Computed values

rev-vdW-DF2//r2SCAN+rVV10 predicts that tetrakis(dimethylamido)hafnium adsorbed on a full inhibitor layer of butanoic acid (bound by nPrCOOH + OH* → C4H7O2* + H2O; 5.0 per nm²) on a-HfO₂ (6.7 OH/nm²) (supercell area of 1.19 nm²) (remark: not checked against measurements; one patch of a glass that a learned potential made) has a non-dissociative adsorption energy (negative if bound) of -0.63 eV.
optB88-vdW//r2SCAN+rVV10 predicts that MoO2Cl2 adsorbed on a full inhibitor layer of (dimethylamino)trimethylsilane (bound by SiMe3(NMe2) → SiC5H14N* + ½ H2; 2.0 per nm²), less one molecule per cell, on clean (111) surface of rhodium (supercell area of 0.99 nm²) (remark: not checked against measurements; its electronic state is in doubt; r2SCAN+rVV10's magnetism here may be an artefact) has a non-dissociative adsorption energy (negative if bound) of -2.35 eV.
r2SCAN+rVV10 predicts that MoO2Cl2 adsorbed on a full inhibitor layer of butylphosphonic acid (bound by BuPO3H2 → PC4H10O3* + ½ H2; 5.4 per nm²) on bare Co(0001) (1.47 nm² cell) (remark: not checked against measurements) has a non-dissociative adsorption energy (negative if bound) of -0.42 eV.
rev-vdW-DF2//r2SCAN+rVV10 predicts that (cyclopentadienyl)tris(dimethylamido)hafnium adsorbed on a full inhibitor layer of butanoic acid (bound by nPrCOOH → C4H7O2* + ½ H2; 6.1 per nm²), less one molecule per cell, on clean (111) surface of copper (supercell area of 1.48 nm²) (remark: not checked against measurements) has a non-dissociative adsorption energy (negative if bound) of -0.52 eV.
rev-vdW-DF2//r2SCAN+rVV10 predicts that bis(ethylcyclopentadienyl)ruthenium adsorbed on a full inhibitor layer of 1-octanethiol (bound by OctSH → C8H17S* + ½ H2; 5.6 per nm²) on bare TiN(100) (1.78 nm² cell) (remark: not checked against measurements; its electronic state is in doubt) has a non-dissociative adsorption energy (negative if bound) of -0.43 eV.
ωB97M-V//r2SCAN+rVV10 predicts that Mo(CO)6 adsorbed on (0001) facet of hexagonal La₂O₃ bearing 10.0 hydroxyl (OH) groups per square nanometer (supercell area of 1.20 nm²) (remark: not checked against measurements; a lower, reacted state exists; the slab has a lower form; the surface has many forms, and lower ones may exist) has a non-dissociative adsorption energy (negative if bound) of -0.54 eV.
HSE06-D3(BJ)//r2SCAN+rVV10 predicts that MoO2Cl2 adsorbed on a full inhibitor layer of butanethiol (bound by BuSH + OH* → C4H9S* + H2O; 5.5 per nm²), less one molecule per cell, on (0001) facet of wurtzite-type ZnO bearing 5.6 bridging hydroxyl (OH) groups per square nanometer (supercell area of 1.44 nm²) (remark: not checked against measurements; it binds more strongly between the inhibitors; the polar slab has an unscreened field) has a non-dissociative adsorption energy (negative if bound) of -0.47 eV.
r2SCAN+rVV10 predicts that MoO2Cl2 adsorbed on a full inhibitor layer of butanethiol (bound by BuSH → C4H9S* + ½ H2; 5.7 per nm²), less one molecule per cell, on Ru(0001)-(2×2)-O (0.25 ML, hcp sites) (supercell area of 1.76 nm²) (remark: not checked against measurements; it binds more strongly between the inhibitors; the reference layer relaxed to a lower form) has a non-dissociative adsorption energy (negative if bound) of -0.64 eV.
rev-vdW-DF2//r2SCAN+rVV10 gives WF6 adsorbed on a full inhibitor layer of (dimethylamino)trimethylsilane (bound by SiMe3(NMe2) + H* → SiC3H9* + C2H7N; 2.7 per nm²) on a-Al₂O₃ (7.2 OH/nm²) (supercell area of 1.11 nm²) (remark: not checked against measurements; one patch of a glass that a learned potential made; the slab has a lower form) a non-dissociative adsorption energy (negative if bound) of -0.21 eV.
r2SCAN+rVV10 predicts that H2 adsorbed on a full inhibitor layer of butyl(dimethylamino)dimethylsilane (bound by SiMe2(nBu)(NMe2) + H* → SiC6H15* + C2H7N; 2.1 per nm²) on a-SiO₂ (4.1 OH/nm²) (supercell area of 1.45 nm²) (remark: this method missed its lab check on layers' densities and losses; one patch of a glass that a learned potential made; the slab has a lower form) has a non-dissociative adsorption energy (negative if bound) of -0.03 eV.
rev-vdW-DF2//r2SCAN+rVV10 predicts that HfCl4 adsorbed on a full inhibitor layer of butylsilane (bound by SiH3(nBu) → SiC4H11* + ½ H2; 4.7 per nm²), less one molecule per cell, on clean (110) surface of tungsten (supercell area of 1.48 nm²) (remark: not checked against measurements; the reference layer relaxed to a lower form) has a non-dissociative adsorption energy (negative if bound) of -0.57 eV.
optB88-vdW//r2SCAN+rVV10 predicts that HfCl4 adsorbed on a full inhibitor layer of (dimethylamino)trimethylsilane (bound by SiMe3(NMe2) → SiC5H14N* + ½ H2; 1.9 per nm²), less one molecule per cell, on bare cubic TaN(100), distorted (1.54 nm² cell) (remark: not checked against measurements; its electronic state is in doubt; the ideal slab's distortion is peculiar to this cell) has a non-dissociative adsorption energy (negative if bound) of -2.96 eV.
HSE06-D3(BJ)//r2SCAN+rVV10 gives H2 adsorbed on wurtzite CoO(0001) with 5.7 bridging OH per nm² (a model of cobalt's native oxide), carrying the product of Ru(tmm)(CO)3 → C7H5O3Ru* + H* (by C-H scission, and then H2O leaves to the gas, taking the surface's OH with it) (supercell area of 1.40 nm²) (remark: not checked against measurements; the precursor's own reaction is doubtful) a non-dissociative adsorption energy (negative if bound) of -0.16 eV.
rev-vdW-DF2//r2SCAN+rVV10 gives tetrakis(ethylmethylamido)hafnium adsorbed on Si(100)-(2×1), with one OH and one H on each dimer, and every OH on the same side of the row (1.18 nm² cell) (remark: not checked against measurements; crowded by its periodic images) a non-dissociative adsorption energy (negative if bound) of -1.14 eV.
r2SCAN+rVV10 predicts that tricarbonyl(trimethylenemethane)ruthenium adsorbed on a full inhibitor layer of octylphosphonic acid (bound by OctPO3H2 + NH2* → PC8H18O3* + NH3; 4.3 per nm²), less one molecule per cell, on amorphous Si₃N₄ film surface with NH₂ and NH site densities of 4.3 and 4.3 nm⁻², respectively (supercell area of 1.16 nm²) (remark: not checked against measurements; energies may be too low, as the slab itself rearranged; one patch of a glass that a learned potential made; the reference layer relaxed to a lower form; the slab has a lower form) has a non-dissociative adsorption energy (negative if bound) of -0.70 eV.
rev-vdW-DF2//r2SCAN+rVV10 predicts that Si(NCO)4 adsorbed on a full inhibitor layer of butanethiol (bound by BuSH → C4H9S* + ½ H2; 5.9 per nm²) on bare Mo(110) (1.54 nm² cell) (remark: not checked against measurements; its electronic state is in doubt) has a non-dissociative adsorption energy (negative if bound) of -0.40 eV.